DFT results

r2SCAN+rVV10 gives the reaction GaH(g) + H* → GaH2* (insertion in a surface bond) at a surface Ga atom on H/GaN(0001) (H on three top atoms in four, 1.05 nm² cell) (remark: not checked against measurements) a ΔE_ads before reaction (negative if bound) of -2.60 eV and an E(product) − E(separated reactants) of -2.52 eV.
LAK + Boltzmann transport with a constant mean free path predicts that Au1 In1 Sr1 in Pnma (r2SCAN structure, axes b < a < c) (remark: the same calculation in r2SCAN missed its lab check; the mean Hall coefficient's sign depends on the scattering that is assumed) has a 295 K ordinary Hall coeff. (low field, B along a, − for electrons, + for holes) of -1.62 ×10⁻¹⁰ m³/C, a normal Hall coefficient at 295 K (low field along b, negative for n-type conduction) of -1.79 ×10⁻¹⁰ m³/C, a normal Hall coefficient at 295 K in a weak magnetic field parallel to c (negative for n-type conduction) of 0.900 ×10⁻¹⁰ m³/C and an orientationally averaged weak-field ordinary Hall coefficient at 295 K of -0.835 ×10⁻¹⁰ m³/C.
HISS gives a Ge dangling bond (backed by three O) with added H near the interface of nitrided GeO2 on Ge(001) (5.1 Å into the amorphous GeO2 from interface 1) (remark: one site in one model; shallow levels aren't counted; a lower structure may be missing) a most stable charge state over the full Ge bandgap of 0.00 e.
HSE06 predicts that the nitrogen-on-oxygen substitutional defect in amorphous indium-gallium-zinc oxide (In:Ga:Zn molar ratio of 2:1:2) (at an O site originally bonded to Zn at 1.96 Å, In at 2.10 Å, In at 2.18 Å, In at 2.33 Å) (remark: a learned potential made the glass; not checked against measurements, and a related check on crystals missed; the RPA puts such levels lower in energy; one site in one model; may include the glass's own relaxation; includes a lasting rearrangement of the glass) has a (1-/1+) defect level below the bottom of the conduction band of 0.30 eV.
optB88-vdW//rev-vdW-DF2 predicts that SiH₃N(CH₃)₂(ads) → SiH₂N(CH₃)₂(ads) + H(ads) on the Mo(110) surface (remark: the same calculation in rev-vdW-DF2 missed its lab check; it probably has a faster way to split) has an intrinsic activation energy of the surface step, from the adsorbed reactant of 0.05 eV and a TS energy vs. gas-phase reactant of -2.82 eV.
r²SCAN gives an O atom (bonded to 3 Ga; to 2 Ga without the defect; 3.64 Å from the defect) at interstitial H (charge -1; as a hydroxyl; nearest metals Ga at 2.5 Å, Ga at 2.6 Å, Zn at 2.6 Å, Ga at 2.8 Å and Zn at 2.9 Å) in a-InGaZnO₄ obtained at a quenching rate of 270 K ps⁻¹ (remark: such values missed their lab check; a learned potential made the glass; it may ionize in a larger cell; metals trap two of the electrons, and in HSE06 such forms are almost never as stable as charge +1) a C_Q(¹⁷O) of 5.21 MHz and a quadrupolar asymmetry of 0.24.
transition-state theory on CCSD(T)//PBE0-D3(BJ) gives the gas-phase reaction BiH2(OEt) → BiH2(OH) + C2H4 (remark: not checked against measurements) a log10 of the high-pressure-limit unimolecular rate constant k∞ in s⁻¹ at 200 °C of -14.1, a log10 of the high-pressure-limit unimolecular rate constant k∞ in s⁻¹ at 300 °C of -9.2 and a log10 of the high-pressure-limit unimolecular rate constant k∞ in s⁻¹ at 400 °C of -5.8.
r²SCAN predicts that wurtzite AlN doped with 16.7% Gd on the cation sites ((0001) film at -1% biaxial strain, one quasi-random Al40Gd8N48 cell, single domain) (remark: not checked against measurements) has a stress-form piezoelectric constant (e33) of 1.34 C m⁻², a stress-form piezoelectric constant (e31) of -0.70 C m⁻², a stress-form piezoelectric constant (e15) of -0.47 C m⁻² and an effective piezoelectric stress coefficient e31,f of a clamped film of -1.19 C m⁻².